DFT results

Within scalar-relativistic CCSD(T), a two-atom system of uncharged Y and Bi in free space (lowest electronic state found, head-on collision, vs. center-of-mass energy) (remark: not checked against measurements; lacks spin-orbit coupling, which matters here) is found to have a distance of closest approach (at 1 eV) of 2.193 Å, a distance of closest approach (at 3 eV) of 2.089 Å and a distance of closest approach (at 100 eV) of 1.281 Å. Within scalar-relativistic PBE0, a two-atom system of uncharged Fe and I in free space (lowest electronic state found, head-on collision, vs. center-of-mass energy) (remark: not checked against measurements) is found to have a distance of closest approach (at 1 eV) of 1.866 Å, a distance of closest approach (at 3 eV) of 1.779 Å, a distance of closest approach (at 10 eV) of 1.605 Å, a distance of closest approach (at 30 eV) of 1.384 Å, a distance of closest approach (at 100 eV) of 1.108 Å and a distance of closest approach (at 300 eV) of 0.866 Å. a two-atom system of uncharged Na and Sc in free space (lowest electronic state found, head-on collision, vs. center-of-mass energy) was studied in scalar-relativistic ωB97M-V (remark: not checked against measurements), where its distance of closest approach (at 1000 eV) equals 0.4088 Å and its distance of closest approach (at 3000 eV) equals 0.2504 Å. a two-atom system of uncharged S and Co in free space (lowest electronic state found, head-on collision, vs. center-of-mass energy) was studied in scalar-relativistic ωB97M-V (remark: not checked against measurements), where its distance of closest approach (at 1 eV) equals 1.530 Å, its distance of closest approach (at 3 eV) equals 1.466 Å, its distance of closest approach (at 10 eV) equals 1.326 Å, its distance of closest approach (at 30 eV) equals 1.122 Å, its distance of closest approach (at 100 eV) equals 0.879 Å and its distance of closest approach (at 300 eV) equals 0.685 Å. Within scalar-relativistic ωB97M-V, an isolated pair of neutral Ti and Br atoms (lowest electronic state found, head-on collision, by centre-of-mass energy) (remark: not checked against measurements) is found to have a distance of closest approach (at 1 eV) of 1.778 Å, a distance of closest approach (at 3 eV) of 1.704 Å, a distance of closest approach (at 10 eV) of 1.546 Å, a distance of closest approach (at 30 eV) of 1.328 Å, a distance of closest approach (at 100 eV) of 1.045 Å and a distance of closest approach (at 300 eV) of 0.795 Å. a two-atom system of uncharged Sc and Au in free space (lowest electronic state found, head-on collision, vs. center-of-mass energy) was studied in scalar-relativistic ωB97M-V (remark: not checked against measurements), where its distance of closest approach (at 1 eV) equals 1.919 Å, its distance of closest approach (at 3 eV) equals 1.811 Å, its distance of closest approach (at 10 eV) equals 1.608 Å, its distance of closest approach (at 30 eV) equals 1.368 Å, its distance of closest approach (at 100 eV) equals 1.097 Å and its distance of closest approach (at 300 eV) equals 0.864 Å. Within scalar-relativistic LDA, an isolated pair of neutral Si and Ta atoms (lowest electronic state found, head-on collision, by centre-of-mass energy) (remark: not checked against measurements; lacks spin-orbit coupling, which matters here) is found to have a distance of closest approach (at 1 eV) of 1.699 Å, a distance of closest approach (at 3 eV) of 1.639 Å, a distance of closest approach (at 10 eV) of 1.496 Å, a distance of closest approach (at 30 eV) of 1.285 Å and a distance of closest approach (at 100 eV) of 1.028 Å. an isolated pair of neutral Be and Sn atoms (lowest electronic state found, head-on collision, by centre-of-mass energy) was studied in scalar-relativistic Hartree-Fock (remark: not checked against measurements), where its distance of closest approach (at 1 eV) equals 1.895 Å, its distance of closest approach (at 3 eV) equals 1.714 Å, its distance of closest approach (at 10 eV) equals 1.425 Å, its distance of closest approach (at 30 eV) equals 1.106 Å, its distance of closest approach (at 100 eV) equals 0.808 Å and its distance of closest approach (at 300 eV) equals 0.585 Å. Within scalar-relativistic MP2, a two-atom system of uncharged Ca and Re in free space (lowest electronic state found, head-on collision, vs. center-of-mass energy) (remark: not checked against measurements; lacks spin-orbit coupling, which matters here) is found to have a distance of closest approach (at 3 eV) of 1.898 Å, a distance of closest approach (at 10 eV) of 1.573 Å, a distance of closest approach (at 30 eV) of 1.341 Å and a distance of closest approach (at 100 eV) of 1.074 Å. a two-atom system of uncharged Pd and Tl in free space (lowest electronic state found, head-on collision, vs. center-of-mass energy) was studied in scalar-relativistic ωB97M-V (remark: not checked against measurements; lacks spin-orbit coupling, which matters here), where its distance of closest approach (at 1 eV) equals 2.053 Å, its distance of closest approach (at 3 eV) equals 1.948 Å, its distance of closest approach (at 10 eV) equals 1.763 Å, its distance of closest approach (at 30 eV) equals 1.542 Å, its distance of closest approach (at 100 eV) equals 1.265 Å and its distance of closest approach (at 300 eV) equals 1.007 Å. Within scalar-relativistic ωB97M-V, a two-atom system of uncharged Zr and I in free space (lowest electronic state found, head-on collision, vs. center-of-mass energy) (remark: not checked against measurements) is found to have a distance of closest approach (at 1 eV) of 2.064 Å, a distance of closest approach (at 3 eV) of 1.983 Å, a distance of closest approach (at 10 eV) of 1.809 Å, a distance of closest approach (at 30 eV) of 1.574 Å, a distance of closest approach (at 100 eV) of 1.257 Å and a distance of closest approach (at 300 eV) of 0.967 Å. an isolated pair of neutral O and In atoms (lowest electronic state found, head-on collision, by centre-of-mass energy) was studied in scalar-relativistic LDA (remark: not checked against measurements), where its distance of closest approach (at 1000 eV) equals 0.4625 Å and its distance of closest approach (at 3000 eV) equals 0.2989 Å. a two-atom system of uncharged As and Sr in free space (lowest electronic state found, head-on collision, vs. center-of-mass energy) was studied in scalar-relativistic r²SCAN (remark: not checked against measurements), where its distance of closest approach (at 1000 eV) equals 0.617 Å and its distance of closest approach (at 3000 eV) equals 0.4337 Å. Within scalar-relativistic LDA, a two-atom system of uncharged N and As in free space (lowest electronic state found, head-on collision, vs. center-of-mass energy) (remark: not checked against measurements) is found to have a distance of closest approach (at 1000 eV) of 0.3876 Å and a distance of closest approach (at 3000 eV) of 0.2429 Å. Within scalar-relativistic CCSD(T), a two-atom system of uncharged Mo and Xe in free space (lowest electronic state found, head-on collision, vs. center-of-mass energy) (remark: not checked against measurements) is found to have a distance of closest approach (at 3000 eV) of 0.512 Å. Within scalar-relativistic LDA, an isolated pair of neutral Br and Ir atoms (lowest electronic state found, head-on collision, by centre-of-mass energy) (remark: not checked against measurements) is found to have a distance of closest approach (at 300 eV) of 0.927 Å, a distance of closest approach (at 1000 eV) of 0.687 Å and a distance of closest approach (at 3000 eV) of 0.508 Å. Within scalar-relativistic MP2, a two-atom system of uncharged Ar and Ga in free space (lowest electronic state found, head-on collision, vs. center-of-mass energy) (remark: not checked against measurements) is found to have a distance of closest approach (at 1 eV) of 2.262 Å, a distance of closest approach (at 3 eV) of 1.926 Å, a distance of closest approach (at 10 eV) of 1.576 Å, a distance of closest approach (at 30 eV) of 1.284 Å, a distance of closest approach (at 100 eV) of 0.976 Å and a distance of closest approach (at 300 eV) of 0.722 Å. an isolated pair of neutral Zn and W atoms (lowest electronic state found, head-on collision, by centre-of-mass energy) was studied in scalar-relativistic MP2 (remark: not checked against measurements), where its distance of closest approach (at 300 eV) equals 0.871 Å. Within scalar-relativistic MP2, a two-atom system of uncharged Si and Lu in free space (lowest electronic state found, head-on collision, vs. center-of-mass energy) (remark: not checked against measurements) is found to have a distance of closest approach (at 1 eV) of 1.894 Å, a distance of closest approach (at 3 eV) of 1.767 Å, a distance of closest approach (at 10 eV) of 1.548 Å, a distance of closest approach (at 30 eV) of 1.305 Å, a distance of closest approach (at 100 eV) of 1.036 Å and a distance of closest approach (at 300 eV) of 0.787 Å. a two-atom system of uncharged P and Ca in free space (lowest electronic state found, head-on collision, vs. center-of-mass energy) was studied in scalar-relativistic LDA (remark: not checked against measurements), where its distance of closest approach (at 1000 eV) equals 0.4397 Å and its distance of closest approach (at 3000 eV) equals 0.2818 Å. a two-atom system of uncharged S and Mn in free space (lowest electronic state found, head-on collision, vs. center-of-mass energy) was studied in scalar-relativistic LDA (remark: not checked against measurements), where its distance of closest approach (at 1000 eV) equals 0.4642 Å and its distance of closest approach (at 3000 eV) equals 0.3078 Å. a two-atom system of uncharged He and Sn in free space (lowest electronic state found, head-on collision, vs. center-of-mass energy) was studied in scalar-relativistic MP2 (remark: not checked against measurements), where its distance of closest approach (at 1 eV) equals 1.793 Å, its distance of closest approach (at 3 eV) equals 1.491 Å, its distance of closest approach (at 10 eV) equals 1.190 Å, its distance of closest approach (at 30 eV) equals 0.938 Å, its distance of closest approach (at 100 eV) equals 0.670 Å and its distance of closest approach (at 300 eV) equals 0.4559 Å. an isolated pair of neutral Mo and Ba atoms (lowest electronic state found, head-on collision, by centre-of-mass energy) was studied in scalar-relativistic ωB97M-V (remark: not checked against measurements), where its distance of closest approach (at 1 eV) equals 2.134 Å, its distance of closest approach (at 3 eV) equals 1.952 Å, its distance of closest approach (at 10 eV) equals 1.743 Å, its distance of closest approach (at 30 eV) equals 1.516 Å, its distance of closest approach (at 100 eV) equals 1.238 Å and its distance of closest approach (at 300 eV) equals 0.976 Å. a two-atom system of uncharged Hf and Ta in free space (lowest electronic state found, head-on collision, vs. center-of-mass energy) was studied in scalar-relativistic LDA (remark: not checked against measurements), where its distance of closest approach (at 300 eV) equals 0.966 Å, its distance of closest approach (at 1000 eV) equals 0.748 Å and its distance of closest approach (at 3000 eV) equals 0.572 Å.